{"compound": "zircon-type HfO4Si", "system": "pair made of P at the Si position and P at the Si position (PSi–PSi), charge +1, spin 1/2, about C1 symmetry, nucleus: P with 4 O at 1.54 Å, part of the defect, 3.47 Å from the atom with the most spin", "method": "hybrid DFT (HSE06)", "remark": "this charge is never the stable one; the isotropic part lacks core polarization", "principal ³¹P hyperfine value (smallest in size) [MHz]": 0.28, "principal ³¹P hyperfine value (middle in size) [MHz]": -1.68, "principal ³¹P hyperfine value (largest in size) [MHz]": -2.15}
{"compound": "zinc-blende GaP", "space_group": "No. 216", "system": "Au at the Ga position (AuGa), charge +1, spin 3/2, about Td symmetry, nucleus: P with 3 Ga at 2.36 to 2.37 Å and 1 Au at 2.42 Å, 2.42 Å from the atom with the most spin, mean of 4 alike", "method": "hybrid DFT (HSE06)", "remark": "the ground state is unsure; the isotropic part lacks core polarization", "principal ³¹P hyperfine value (smallest in size) [MHz]": 11.0, "principal ³¹P hyperfine value (middle in size) [MHz]": 11.0, "principal ³¹P hyperfine value (largest in size) [MHz]": 112}